rev-vdW-DF2 gives Zr(OiPr)4 adsorbed on bare Cu(111) (coverage 0.67 per nm², intact) a closest bonding distance of adsorbate O to surface Cu of 2.20 Å.